DFT results

MnSiO3 in R-3, +0.8% biaxial strain in the (0001) plane / PBEsol / largest on-site spin moment 4.112 μB / E(ε) − E(0) 1.618 meV/atom / average in-plane stress (tensile positive) 3.428 GPa
chromium ditelluride in Cmcm, no. 63 / HSE06 / largest on-site spin moment 3.285 μB
caesium hexafluoroosmate(V) in R-3, no. 148, -3% uniaxial strain parallel to [1-100] / PBEsol+SOC / largest on-site spin moment 2.025 μB / maximum on-site orbital magnetic moment (absolute value) 0.146 μB
Ba2RuAlO6 in Fm-3m, +1.5% shear strain between [110] and [001] / r2SCAN+D3(BJ)-ATM (remark: not the ground state) / largest on-site spin moment 1.684 μB / E(ε) − E(0) 1.160 meV/atom / shear stress component 2.025 GPa